- InGaZnO4, recoiling O atom, layered, Ga/Zn-ordered structure, axes b < a < c, bonded to 2 Ga and 2 Zn, 182-atom cell at 0 K, kicked along [0.08 1 0.03], 40° from pointing at a bonded neighbour, on a line that passes 0.6 Å from the O atom 3.2 Å ahead, one trajectory after a recoil of 17.2 eV: r2SCAN molecular dynamics (remark: may be off, as a trajectory didn't conserve energy well) shortest In-In interatomic distance in the supercell during the trajectory 3.17 angstrom, In–O distance of closest approach in the simulation cell 2.01 angstrom, In–Zn distance of closest approach in the simulation cell 3.17 angstrom, shortest O-O interatomic distance in the supercell during the trajectory 1.36 angstrom, O–Zn distance of closest approach in the simulation cell 1.46 angstrom, shortest Zn-Zn interatomic distance in the supercell during the trajectory 2.51 angstrom